hybrid DFT (HSE06) gives Al3Ag5 (C2/m, No. 12) a density of states within about 0.2 eV of the Fermi level of 0.210 states/eV per atom.

PBEsol+D3(BJ)-ATM predicts that Nb2Se3 (P21/m, No. 11) has a density of states within about 0.2 eV of the Fermi level of 0.405 states/eV per atom.

OFR2 gives MgLu3Rh3Cu2 (Amm2) a density of states within about 0.2 eV of the Fermi level of 0.420 states/eV per atom.

mBEEF predicts that NiFeZr4 (I422, No. 97) has a density of states within about 0.2 eV of the Fermi level of 1.057 states/eV per atom.

DFT (PBEsol) predicts that VNi6Si (P4/mmm) has a density of states within about 0.2 eV of the Fermi level of 0.770 states/eV per atom.

r²SCAN+D3(BJ)-ATM gives Cu5Ta (Cmmm, No. 65) a density of states within about 0.2 eV of the Fermi level of 0.542 states/eV per atom.

TM predicts that Ga6PdBa (P4/mmm, No. 123) (ε_biax = +2% in the (001) plane, all other strains zero) (remark: doubtful) has a density of states within about 0.2 eV of the Fermi level of 0.386 states/eV per atom.

DFT (PBEsol) predicts that Au2NaPO4 (I-42m, No. 121) has a density of states within about 0.2 eV of the Fermi level of 0.131 states/eV per atom.